r²SCAN gives W2Re10C7 in P63/mmc, No. 194 a volume of 11.3 Å³ per atom.
r2SCAN+rVV10 predicts that K2SrCdSb2 in Pmc21 has a calculated band gap of 0.71 eV.
AFQMC on cohesion (with the RPA's size correction) gives Na2BeS2 in Ibam, No. 72 a cohesive energy by AFQMC of 3.68 eV per atom and a share of the cohesive energy that comes from correlation of 30 %.
r2SCAN+rVV10 gives Bi2Sb3P3 in P4/mmm, No. 123 a formation energy of 0.31 eV per atom.